Simulation summary

the study of adsorption in HSE06 (starting from r2SCAN+rVV10's structures) gives the (0001) γ-InSe surface an E_ads(C) from HSE06 of 7.17 eV.

the study of adsorption in HSE06 (starting from r2SCAN+rVV10's structures) predicts that the (10-12) AlK3Cs6Sb4 surface (space group P63/mmc) has an E_ads(C) from HSE06 of 4.77 eV.

the study of adsorption in HSE06 (starting from r2SCAN's structures) gives the (201) SnPd5Mg2 surface (space group Pbam) an E_ads(C) from HSE06 of 3.505 eV, a CH3 adsorption energy (HSE06) of 0.78 eV and a HSE06 adsorption energy of C relative to that of CH3 of 2.73 eV.

the study of adsorption in HSE06 (starting from r2SCAN's structures) gives the (210) Ni2Si surface (space group Pnma) an E_ads(C) from HSE06 of 3.099 eV, a CH3 adsorption energy (HSE06) of 0.54 eV and a HSE06 adsorption energy of C relative to that of CH3 of 2.55 eV.